First-principles data

MgZnO2 in space group Pmc2₁ doped to 1.3×10²¹ cm⁻³ with Nb on the Mg sublattice (6.25% of sites), ordered alloy, periodic array of neutral dopants, at the undoped r2SCAN lattice, no spin-orbit coupling | r2SCAN meta-GGA (remark: not checked against measurements) | mean energy of the lowest Nb d majority-channel level in the conduction band above the VB edge 3.16 eV | E_d,min − E_V for the lowest majority-spin Nb d level in the conduction band 3.14 eV | top of the lowest majority-spin Nb d level in the conduction band above the valence band edge 3.17 eV | occupancy f of the lowest Nb-d level in the CB (majority spin) 100 % | localisation on the Nb atom of the lowest majority-spin Nb d band in the conduction band 79 %